Calculated properties

Task: estimate the anisotropic Eliashberg theory in r2SCAN result for CaSiH (space group R-3m, #166).
Answer: superconducting temperature by anisotropic Eliashberg theory in r2SCAN 0.0 K

Task: estimate the anisotropic Eliashberg theory in r2SCAN result for InCa3N (space group Pm-3m, #221).
Answer: superconducting temperature by anisotropic Eliashberg theory in r2SCAN 0.0 K

Task: estimate the anisotropic Eliashberg theory in r2SCAN result for Pb3TlNi4Zr4 (space group P-43m, #215).
Answer: superconducting temperature by anisotropic Eliashberg theory in r2SCAN 0.0 K

Task: estimate the anisotropic Eliashberg theory in r2SCAN result for LaRu2In2B (space group P4/mmm).
Answer: superconducting temperature by anisotropic Eliashberg theory in r2SCAN 0.0 K

Task: estimate the anisotropic Eliashberg theory in r2SCAN result for ZnTc2Hf3 (space group P-3m1, #164).
Answer: superconducting temperature by anisotropic Eliashberg theory in r2SCAN 0.0 K